At the DFT-r2SCAN level, PrPt3Hg5 [Amm2] (remark: 4f levels left out) shows a computed band gap of 0.00 eV.